Ga2InAs3 [P2_1, No. 4]; PBE+D3; calculated gap between filled and empty levels: 0.000 eV
zinc-blende AlP [F-43m]; revPBE+D3; bulk modulus: 87 GPa; vs experiment: bulk modulus 95 GPa
BiSrO2Br(100) surface [Cmcm, No. 63], 5.9 Å film; DFT (PBE); ionization energy: 6.19 eV
ordered Ga0.5Al1.5O3 [R3, No. 146], neutral vacancy on the O sublattice (VO) (site 2 of 2), 40-atom cell, from the pure elements; DFT (PBE) (remark: doubtful: it includes the strain energy of another functional's geometry); defect formation energy: 6.39 eV
ordered Sn0.375Si0.625 [P-43m, No. 215]; WC; energy of formation: 0.14 eV/atom
zinc-blende FeN [F-43m], (110) surface, 10.3 Å film; DFT (r2SCAN) (remark: doubtful); density of states within about 0.2 eV of the Fermi level: 0.597 states/eV per atom
ordered MgSe0.75Te0.25 [Cm, No. 8]; SevenNet-l3i5+D3(BJ) (machine-learned potential) (remark: without LO-TO splitting); top optical phonon: 304 cm-1
Sc2AlIn3N6 [C2/m], (010) surface, 14.3 Å film; DFT (PBE) (remark: doubtful: it includes the strain energy of another functional's geometry); surface energy: 1.78 J/m2
InAs, thin film exposing the (110) face, about 9 Å thick; HSE06@PBE; calculated smallest direct gap: 1.402 eV
TiTaSi4 [F222], (110) surface, 8.3 Å film; AM05; work function: 3.98 eV
ordered Al0.75Ga0.25As0.5Sb0.5 [Pm, No. 6]; PET-MAD-S 1.6 (machine-learned potential); shear modulus (Hill average): 33.23 GPa; Young's modulus (Hill average): 83.77 GPa; highest zone-centre vibration of the computed cell: 368.1 cm⁻¹; energy of mixing from Ga2AsSb and Al2AsSb in the R3m structure: 2.237 meV/atom; Poisson's ratio (Hill average): 0.261; Vickers hardness (empirical estimate): 5.018 GPa
TiZrPTe2 [C2/m], sheet, 1 layer; optB88-vdW; density of states within about 0.2 eV of the Fermi level: 0.471 states/eV per atom
MnNi2Si [Fm-3m, No. 225]; DFT (PBEsol); density of states within about 0.4 eV of the Fermi level: 0.660 states/eV per atom; spin polarisation near the Fermi level: -24.26 %; largest spin moment on one atom: 3.195 μB
ordered Ta0.25Nb0.75N [P-6m2, No. 187], W at the Ta position (WTa), 1 in 4; DFT-LDA (remark: doubtful: it includes the strain energy of another functional's geometry); substitution energy: 1.42 eV
GaLiS2(100) surface [Pna2_1, No. 33], 16.4 Å film; MACE-MPA-0 (machine-learned potential); surface energy: 0.48 J/m2
α-quartz GeO2(0001) surface, 9.5 Å film; hybrid DFT (HSE06); electron affinity: 4.33 eV
W3MoS8 [Cm], sheet, 1 layer; DFT-LDA (remark: doubtful); hole mass (harmonic mean over directions): 0.460 m_e
Ga2InSe3 [P3m1, No. 156], neutral vacancy on the Ga sublattice (VGa) (site 1 of 4), 36-atom cell, from the pure elements; PET-OMat-S (machine-learned potential) (remark: doubtful: it includes the strain energy of another functional's geometry); defect formation energy: 2.37 eV
Pd2MoNbSi2(100) surface [Pmn2_1, No. 31], 3.7 Å film; DFT (PBE); surface energy: 1.94 J/m2
ordered In0.2Al0.8P0.5Sb0.1As0.4 [Cm, No. 8]; DFT (PBEsol); mean electron mass: 0.35 m_e
In2SrAs2(11-20) surface [P6_3/mmc, No. 194], 4.3 Å film; DFT (PBE); ionization energy: 3.72 eV
ordered Al0.25In0.75N [P-43m, No. 215], Ge at the Al position (GeAl), 1 in 4; DFT (r2SCAN) (remark: doubtful); substitution energy: 2.87 eV
Hf3S4Se2 [Cm, No. 8], freestanding sheet, 1 layer; HSE06@PBE; calculated band gap: 1.67 eV
Nb2C [P-3m1, No. 164], N at the C position (NC), 11.1% N; DFT (PBE); density of states within about 0.4 eV of the Fermi level: 0.459 states/eV per atom
ordered Cd0.25Zn0.75O [Amm2, No. 38]; MACE-MPA-0+D3(BJ) (machine-learned potential); shear modulus (Hill average): 23.81 GPa; Young's modulus (Hill average): 66.55 GPa; Poisson's ratio (Hill average): 0.397; longitudinal speed of sound in a polycrystal: 5.000 km/s; transverse speed of sound in a polycrystal: 2.063 km/s; elastic Debye temperature: 289.6 K
Sb2S3 [R-3m], sheet, 1 layer; PBE+D3; electron affinity: 5.24 eV
Ni2CuI6 [C2/m, No. 12], freestanding sheet, 1 layer; PBE+D3(BJ) (remark: not the ground state); density of states at the Fermi level: 0.636 states/eV per atom; spin polarisation near the Fermi level: 51.09 %; largest spin moment on one atom: 1.152 μB
Cu5Au(001) surface [P2/m, No. 10], 6.4 Å film; PET-MAD-S 1.6 (machine-learned potential); surface energy: 1.69 J/m2
rocksalt SrO(110) surface, 5.4 Å film; hybrid DFT (HSE06); calculated band gap: 2.06 eV; vs experiment: bulk SrO (Fm-3m): band gap 5.8 eV
ordered MgSn0.5Si0.5N2 [I-4, No. 82], Ga at the Sn position (GaSn), 1 in 4; DFT (PBE); substitution energy: 0.61 eV
Al6As2PSb3 [Pmm2, No. 25]; PET-OMat-S (machine-learned potential); longitudinal speed of sound in a polycrystal: 5.222 km/s; transverse speed of sound in a polycrystal: 2.976 km/s; elastic Debye temperature: 331.7 K
NaCl-type BaO; PBE+D3(BJ); volume: 21.9 Å³/atom